Computed values

MoZr3N4 (Cmmm), external pressure of 3 GPa by PBE+rVV10L => density of states within about 0.2 eV of the Fermi level 0.313 states/eV per atom